{"compound": "grain-boundary diffusion of Ti along the (10-12)[1-210] symmetric tilt boundary of hcp Ru", "method": "RPBE", "remark": "the same calculation in r2SCAN missed its lab check", "segregation energy from its most stable site in bulk Ru (negative if bound) [eV]": -0.37}
{"compound": "Ti diffusion along the coincidence interface of Ru(0001) with Ta-terminated WC-type TaN(0001)", "system": "periodic interface cell with 16:13 surface cells, 13.9° between the lattices, TaN strain 2.2% × 2.2%", "method": "RPBE", "remark": "the same calculation in r2SCAN missed its lab check; an idealized interface", "segregation energy from its most stable site in bulk Ru (negative if bound) [eV]": -0.20}
{"compound": "Mo diffusion along the coincidence interface of Ru(0001) with Si-terminated 3C-SiC(111)", "system": "periodic interface cell with 4:3 surface cells, 30° between the lattices, SiC strain 1.4% × 1.4%", "method": "DFT-PBEsol", "remark": "the same calculation in r2SCAN missed its lab check; an idealized interface", "segregation energy from its most stable site in bulk Ru (negative if bound) [eV]": -0.46}